Computed values

formula, symmetry, system, theory, remark, result
Ru_i in amorphous HfAl2O5, -, "charge q = +3, EF − E_VBM = Eg/2, mean of the per-cell minimum-energy sites", HSE06 on r2SCAN geometries, not checked against measurements; a learned potential made the glass; the glass settled further in some cells, insertion energy relative to an isolated Ru atom -2.73 eV
Ti_i in amorphous Ta36Si14N50, -, "seeded in the largest open-volume sites and relaxed, site-averaged", RPBE on r2SCAN geometries, not checked against measurements; a learned potential made the glass; the glass settled further at some sites, E_sol (ref. bulk Ti) -1.29 eV
TiAl3, "I4/mmm, No. 139", "H bound to the Al vacancy, symmetry-distinct Al site of lowest energy, 2 H–Ti and 2 H–Al contacts, vacancy creation included, H2 gas and elemental Al as reservoirs", PBEsol on rescaled r2SCAN geometries, not checked against measurements, E_sol (no ZPE) 2.01 eV; ZPE-corrected solution energy (ZPE from r2SCAN) 2.02 eV
hydrogenated a-SiCN containing 39 atom % H (Si36N22C28H54 supercell), -, "one N2 molecule, lowest-energy interstitial site of one cell, centre 3 Å from the nearest pristine host atom, shortest contact with the host N···H 2.77 Å", r2SCAN+rVV10, not checked against measurements; the glass is a bond-switching model, "solution energy E_sol (gas-phase reference, negative = bound) -0.30 eV; change in zero-point energy on dissolution 0.02 eV"
amorphous SiO2 with one OH group to six Si (modelled as Si36O75H6), -, "one Xe atom, at one cell's lowest site, centred 3.43 Å from the nearest atom of the undisturbed glass, closest contact Xe to O 3.50 Å", PBE0-D3(BJ) on r2SCAN+rVV10 geometries, not checked against measurements; the glass is a bond-switching model, "solution energy E_sol (gas-phase reference, negative = bound) -0.46 eV"
Si4O5N2 (amorphous), -, "one N2 molecule, lowest-energy interstitial site of one cell, centre 2.83 Å from the nearest pristine host atom, shortest contact with the host N···O 2.75 Å", r2SCAN on r2SCAN+rVV10 geometries, not checked against measurements; a learned potential made the glass, "solution energy E_sol (gas-phase reference, negative = bound) 0.18 eV"
Ru2Al3, "I4/mmm, No. 139", "O bound to the Ru vacancy, relative to the defect-free crystal, O adjacent to 5 Al, H2O as O source and H2 as by-product, pure Ru as reservoir for the removed Ru", r2SCAN, not checked against measurements, E_sol (no ZPE) 1.30 eV; ZPE-corrected solution energy 1.07 eV
Mo_i in amorphous GeO2, -, "in the 0 charge state, mean over the most stable site of each cell", PBEsol on r2SCAN geometries, not checked against measurements; a learned potential made the glass, E_sol (ref. bulk Mo) 0.53 eV; insertion energy relative to an isolated Mo atom -6.58 eV